[r²SCAN] TiRuGe (space group P63/mmc): heat of formation = -0.58 eV/atom
[r²SCAN] Ti3VAl2C2 (space group P3m1): heat of formation = -0.77 eV/atom
[PET-OMat-S (machine-learned potential)] Ta2W2Cu (space group I4/mmm): heat of formation = 0.06 eV/atom
[rev-vdW-DF2] PSeCl (space group R3m): heat of formation = -0.28 eV/atom
[OFR2] magnesium zinc telluride MgZn5Te6 (space group P-31m): heat of formation = -0.29 eV/atom
[r²SCAN] TiCu2Pt intermetallic (space group P4mm): heat of formation = -0.33 eV/atom
[HSE] Mo2Ru3Ag3 intermetallic (space group Amm2) (remark: doubtful: it includes the strain energy of another functional's geometry): heat of formation = 0.47 eV/atom
[MACE-MPA-0 (machine-learned potential)] PbSn4SeTe4 (space group I4mm): heat of formation = -0.34 eV/atom
[PET-MAD-S 1.6+D3(BJ) (machine-learned potential)] ordered Hf0.5Zr0.5S2 (space group P2/m): heat of formation = -1.90 eV/atom
[r²SCAN] TiCoIrSn (space group I-4m2): heat of formation = -0.43 eV/atom
[TPSS] potassium sodium oxide KNaO (space group P4/nmm): heat of formation = -1.11 eV/atom
[r²SCAN] Au2ZnSiTe4 (space group I-4): heat of formation = -0.16 eV/atom
[LDA] ZrTeS4 (space group P2/m) (remark: doubtful: it includes the strain energy of another functional's geometry): heat of formation = -0.85 eV/atom
[PET-OMAD-S (machine-learned potential)] MoSi2-type HfPd2: heat of formation = -0.81 eV/atom
[vdW-DF-cx] ordered Mg0.75Cd0.25B2 (space group P6/mmm) (remark: doubtful: it includes the strain energy of another functional's geometry): heat of formation = 0.02 eV/atom
[HSE] gold vanadium sulfide AuVS2 (space group R-3m): heat of formation = -0.68 eV/atom
[r²SCAN+D3(BJ)] SrZnAsI (space group R-3m): heat of formation = -1.29 eV/atom
[vdW-DF-cx] NaAsSe2 (space group R-3m): heat of formation = -0.58 eV/atom
[r²SCAN] RuCu4Al5 intermetallic (space group P4/m): heat of formation = -0.38 eV/atom
[MACE-MPA-0 (machine-learned potential)] Ru7Rh2 (space group P-31m): heat of formation = 0.09 eV/atom
[AM05] LiC2Se2 (space group C2/m) (remark: doubtful: it includes the strain energy of another functional's geometry): heat of formation = 0.12 eV/atom
[r²SCAN] TaCuAl (space group P4/nmm): heat of formation = -0.06 eV/atom
[r²SCAN+D4] Ga7PAs6 (space group R3m): heat of formation = -0.45 eV/atom
[HSE06+D3(BJ)] HgP2 (space group P63/mmc): heat of formation = 0.05 eV/atom
[HSE] vanadium molybdenum nitride V5MoN6 (space group P-62m) (remark: doubtful: it includes the strain energy of another functional's geometry): heat of formation = -1.22 eV/atom
[r²SCAN] sodium silver tin selenide NaAg3SnSe4 (space group P-43m): heat of formation = -0.32 eV/atom
[LDA] Sr2AuAs (space group R3m): heat of formation = -0.84 eV/atom
[HSE] HfVSi2O7 (space group C2): heat of formation = -3.03 eV/atom
[BEEF-vdW] ordered InP0.25As0.75 (space group P3m1): heat of formation = -0.21 eV/atom
[LDA] ordered SnPbSTe0.5Se0.5 (space group Pm): heat of formation = -0.41 eV/atom
[r²SCAN+SOC] La2PdCu intermetallic (space group P4/mmm): heat of formation = -0.44 eV/atom
[vdW-DF-cx] GaAsO4 (space group Cmmm) (remark: doubtful: it includes the strain energy of another functional's geometry): heat of formation = -1.42 eV/atom [experimental value: GaAsO4 (P3121): formation enthalpy = -240.6 kcal/mol (298 K)]